- beta-silicon nitride, C-B pair (C(Si)–B(Si)), charge 0, spin 1/2, about C1 symmetry, nucleus: N with 3 Si at 1.73 Å, 2.8 Å from the atom with the most spin: DD-PBE0 on HSE06 geometries isotropic hyperfine parameter A_iso of ¹⁴N 1.34 MHz, b(¹⁴N) in A∥ = a + 2b 1.11 MHz, ¹⁴N nuclear quadrupole coupling constant -2.34 MHz, atomic spin population (Voronoi partitioning) 0.015 electrons
- wurtzite gallium nitride in P63mc, Cu on the Ga site, charge 0, spin 1, about Cs symmetry, nucleus: N with 3 Ga at 1.91 to 1.95 Å and 1 Cu at 1.96 Å, 1.96 Å from the atom with the most spin, mean of 2 alike: DD-PBE0 on HSE06 geometries isotropic hyperfine parameter A_iso of ¹⁴N 5.37 MHz, b(¹⁴N) in A∥ = a + 2b 2.96 MHz, ¹⁴N nuclear quadrupole coupling constant -0.97 MHz, atomic spin population (Voronoi partitioning) 0.156 electrons
- sinoite (disilicon dinitride oxide), H-H pair (H(i)–H(i)), charge +1, spin 1/2, about C1 symmetry, nucleus: N with 1 H at 1.06 Å and 3 Si at 1.82 to 1.84 Å, 2.55 Å from the atom with the most spin: HSE (remark: this charge is never the stable one) isotropic hyperfine parameter A_iso of ¹⁴N 11.4 MHz, b(¹⁴N) in A∥ = a + 2b 3.48 MHz, ¹⁴N nuclear quadrupole coupling constant 1.19 MHz, EFG asymmetry parameter η 0.07, atomic spin population (Voronoi partitioning) 0.053 electrons, integrated s spin density inside the atomic PAW sphere 0.005 electrons
- β-gallium oxide, H-N pair (H(i)–N(O)), charge +1, spin 1/2, on the O site with 3 Ga at a mean 1.87 Å, about C1 symmetry, nucleus: N with 3 Ga at 1.87 to 1.96 Å, part of the defect and with the most spin: HSE (remark: this charge is never the stable one) isotropic hyperfine parameter A_iso of ¹⁴N 33.9 MHz, b(¹⁴N) in A∥ = a + 2b 41.4 MHz, ¹⁴N nuclear quadrupole coupling constant 4.16 MHz, EFG asymmetry parameter η 0.12, atomic spin population (Voronoi partitioning) 0.885 electrons, integrated s spin density inside the atomic PAW sphere 0.023 electrons
- diamond cubic silicon, N-Ge pair (N(i)–Ge(Si)), charge 0, spin 1/2, about Cs symmetry, nucleus: N with 3 Si at 1.73 to 1.77 Å, part of the defect, 1.73 Å from the atom with the most spin: DD-PBE0 on HSE06 geometries (remark: rough, as it's sensitive to the k-mesh) isotropic hyperfine parameter A_iso of ¹⁴N 4.79 MHz, b(¹⁴N) in A∥ = a + 2b 0.90 MHz
- wurtzite AlN in P63mc, interstitial N, charge +1, spin 1, about Cs symmetry, nucleus: N with 1 N at 1.27 Å and 2 Al at 1.90 to 1.92 Å, part of the defect and with the most spin, mean of 2 alike: DD-PBE0 on HSE06 geometries isotropic hyperfine parameter A_iso of ¹⁴N 9.60 MHz, b(¹⁴N) in A∥ = a + 2b 12.6 MHz, ¹⁴N nuclear quadrupole coupling constant -1.59 MHz, atomic spin population (Voronoi partitioning) 0.819 electrons
- InGaZnO4 in P2/m, N on O's site next to N on O's site, Ga and Zn ordered in rows, charge +3, spin 1/2, on the O site with 2 Ga and 2 Zn at a mean 1.99 Å and the O site with 1 Ga and 3 In at a mean 2.15 Å, about Cs symmetry, nucleus: N with 1 N at 1.18 Å and 1 In at 2.35 Å, part of the defect and with the most spin: r2SCAN on HSE06 geometries (remark: in a test radical the isotropic part was over 25% off the all-electron value) isotropic hyperfine parameter A_iso of ¹⁴N 21.2 MHz, b(¹⁴N) in A∥ = a + 2b 27.1 MHz
- h-BN in P63/mmc, vacancy of B next to interstitial H, at the measured lattice, charge 0, spin 1, about C2v symmetry, nucleus: N with 3 B at 1.44 to 1.45 Å, 2.36 Å from the atom with the most spin, mean of 2 alike, the lower in isotropic coupling's size of 2 such: PBEsol on HSE06 geometries isotropic hyperfine parameter A_iso of ¹⁴N 5.73 MHz, b(¹⁴N) in A∥ = a + 2b 1.74 MHz, ¹⁴N nuclear quadrupole coupling constant -0.21 MHz, atomic spin population (Voronoi partitioning) 0.054 electrons
- cubic indium oxide, N on the O site, charge +3, spin 1, about C1 symmetry, nucleus: N with 1 O at 1.26 Å and 1 In at 2.32 Å, part of the defect and with the most spin: DD-PBE0 on HSE06 geometries isotropic hyperfine parameter A_iso of ¹⁴N 18.7 MHz, b(¹⁴N) in A∥ = a + 2b -17.3 MHz, ¹⁴N nuclear quadrupole coupling constant 1.94 MHz, atomic spin population (Voronoi partitioning) 1.221 electrons
- monoclinic zirconia in P21/c, N at an interstitial site, charge 0, spin 1/2, about C1 symmetry, nucleus: N with 1 O at 1.38 Å and 3 Zr at 2.20 to 2.74 Å, part of the defect and with the most spin: r2SCAN on HSE06 geometries (remark: this charge is never the stable one; in a test radical the isotropic part was over 25% off the all-electron value) isotropic hyperfine parameter A_iso of ¹⁴N 44.9 MHz, b(¹⁴N) in A∥ = a + 2b 37.2 MHz